Computed values

rev-vdW-DF2 predicts that MoO(OH)I2* → MoOI2* + OH* on Mo(321) (remark: the barrier may be far too high, as the path may not begin at the reactant's lowest pose) has a molybdenum-oxygen distance in the activated complex (bond being broken) of 2.57 Å, an absolute value of the transition-state imaginary frequency, frozen slab of 93 cm-1, a Bader charge on the adsorbate in the transition state (net) of -1.65 e and a change in forward activation energy on including zero-point energy of -0.02 eV.